Crystal	Symmetry	Method	Remark	Result
InAuZr(210) surface	#216	DFT (r2SCAN)	-	surface energy 1.76 J/m²
PtAgF₆	#2	Boltzmann equation in r²SCAN	without scattering by spins	ratio of the best direction's lattice thermal conductivity to the worst's at 300 K by the Boltzmann equation in r2SCAN 1.35; lattice thermal conductivity in its worst direction at 300 K by the Boltzmann equation in r2SCAN 1.44 W/(m K); mean lattice thermal conductivity in r2SCAN at 300 K 1.72 W/(m K)